With r2SCAN+rVV10, we obtain for the ligand transfer F* + TiCl4 → Cl* + TiFCl3, which hands Cl to a top Sc atom (originally bonded to 5 F; already with 1 Cl in place of as many F) on ScF3(100), fivefold site (periodic surface cell, 1.62 nm² in area) (remark: other bonds change too; the saddle covers only part of the step) a qTS(F) of the reacting atom (Bader) of -0.75 e, a qTS(Ti) of the reacting atom (Bader) of 2.12 e and a qTS(Cl) of the reacting atom (Bader) of -0.56 e.
With r2SCAN+rVV10, we obtain for the ligand transfer F* + Si(CH3)4 → CH3* + SiF(CH3)3, which hands CH3 to a top Ga atom (originally bonded to 5 F) on GaF3 in the amorphous phase (periodic surface cell, 1.39 nm² in area) (remark: one site of one small amorphous model) a qTS(F) of the reacting atom (Bader) of -0.78 e, a qTS(Ga) of the reacting atom (Bader) of 1.94 e, a qTS(Si) of the reacting atom (Bader) of 2.85 e and a qTS(C) of the reacting atom (Bader) of -0.40 e.